Task: estimate the r2SCAN result for Mo2GaB in P6_3/mmc (spin-orbit: if heavy).
Answer: logarithmic mean energy of the phonons that couple in r2SCAN, with any correction for spin-orbit coupling 20.9 meV and product of λ and the phonons' mean square energy in r2SCAN, with any correction for spin-orbit coupling 414 meV²

Q: What does an optimally tuned hybrid (PBE-based) give for Ga2O3 in R-3?
A: The tuned share of exact exchange at short range is 24.6 % and the spread of the Wannier function that it's tuned on is 1.23 Å².

Task: estimate the r2SCAN result for the (103) surface of Hf2Zr2CuAu in P4/mmm.
Answer: surface energy 1.75 J/m²

Q: What does r2SCAN give for ordered Mg0.5Cd0.5P2 in F222?
A: The calculated band gap is 1.63 eV.

Task: estimate the r2SCAN result for Y2ZrO5 in Cmcm (temperature: 300).
Answer: lattice thermal conductivity along c at 300 K by the Boltzmann equation in r2SCAN 13.53 W/(m K)

Q: What does HSE06 give for Bi2WO6 in P2/c?
A: The net moment is 0.00 μB per atom.

Task: estimate the r2SCAN result for ordered Ga0.75Al0.25N in Pmn2_1.
Answer: density 5.45 g/cm³, energy above competing phases 2 meV/atom and cohesive energy 4.80 eV/atom

Q: What does r2SCAN give for ScPt2Be3 in P6/mmm?
A: The energy of formation is -0.78 eV per atom.

Task: estimate the r2SCAN+U result for the (1 0 0) surface of Ag4WO5 in I-4.
Answer: surface energy 0.40 J/m²

Task: estimate the r2SCAN result for CuZnAuSiTe4 in I-4 (temperature: 300).
Answer: lattice thermal conductivity in its best direction at 300 K by the Boltzmann equation in r2SCAN 1.53 W/(m K), mean lattice thermal conductivity with one isotope of each element at 300 K by the Boltzmann equation in r2SCAN 1.44 W/(m K), share of the heat-carrying phonons' scattering that is by four-phonon collisions at 300 K by the Boltzmann equation in r2SCAN 25.8 %, free path beyond which half of the heat is carried at 300 K by the Boltzmann equation in r2SCAN 55.4 nm, lattice thermal conductivity along a at 300 K by the Boltzmann equation in r2SCAN 1.53 W/(m K) and lattice thermal conductivity along b at 300 K by the Boltzmann equation in r2SCAN 1.53 W/(m K)

Task: estimate the r2SCAN result for the (1 3 -3) surface of Sc8Hf3TaN12 in C2/m.
Answer: work function 1.94 eV

Q: What does HSE06 give for ordered W0.5Mo0.5Se2 in P-6m2 (carriers: holes)?
A: The hole mass in HSE06, in the lightest direction is 0.67 mₑ, the hole mass in HSE06, in the heaviest direction is 1.02 mₑ, the assured density-of-states mass of the holes in HSE06 is 0.76 mₑ, the complexity factor of the holes in HSE06 is 1.0, the assured complexity factor of the holes in HSE06 is 1.0 and the least vertical distance from the holes' band to the next, near its edge, in HSE06 is 0.36 eV.

Q: What does HSE06 with spin-orbit coupling where it matters, at 300 K give for GaAlSi6As2 in R3m?
A: The density-of-states mass of the electrons in HSE06 is 1.74 mₑ.

Task: estimate the r2SCAN result for CePtSn in F-43m.
Answer: density 10.05 g/cm³ and cohesive energy 5.35 eV/atom

Task: estimate the HSE06 result for KZn4ScO6 in R-3m.
Answer: calculated least direct gap 3.38 eV

Task: estimate the PBEsol result for the (1 1 1) surface of Sc2Ti2MoIn in P4/mmm.
Answer: work function 3.95 eV

Q: What does HSE06 give for SiBC2 in F-43m?
A: The calculated least direct gap is 3.06 eV.

Q: What does r2SCAN give for YAg2Zn2GaTe2O12 in I41/acd?
A: The energy of formation is -1.56 eV per atom.

Task: estimate the r2SCAN result for Mn2Al in I4/mmm.
Answer: energy of formation -0.19 eV per atom

Q: What does r2SCAN+rVV10 give for NO2F in Fdd2?
A: The density is 2.02 g/cm³, the energy above competing phases is -132 meV/atom and the cohesive energy is 3.37 eV/atom.
In the lab, NO2F (solid) shows a density of 1.92 g/cm³.

Task: estimate the Boltzmann equation in r2SCAN result for ordered Mg0.125Zn0.875O in Cm.
Answer: ratio of the best direction's lattice thermal conductivity to the worst's at 300 K by the Boltzmann equation in r2SCAN 1.09, lattice thermal conductivity in its worst direction at 300 K by the Boltzmann equation in r2SCAN 26.08 W/(m K), mean width of the phonons, as a share of their frequency, in r2SCAN at 300 K 0.9 % and mean lattice thermal conductivity in r2SCAN at 300 K 27.22 W/(m K)

Task: estimate the r2SCAN+rVV10 result for La4GeSe3 in Pm-3m.
Answer: bulk modulus 72 GPa

Task: estimate the r2SCAN+rVV10 result for NbO2Br in Pnma.
Answer: shear modulus 31 GPa and Young's modulus 76 GPa

Q: What does r2SCAN give for ZnAl2Zr7N11 in P31m (wavelength: 555, thickness: 200)?
A: The least plasma energy over polarisations is 0.06 eV, the ratio of the second-greatest to the greatest of the three principal plasma energies is 1, the reflectance at 555 nm is 14 %, the plasmonic quality −ε1/ε2 at 555 nm is 0.00, the lightness L* is 46 and the redness a* is 6.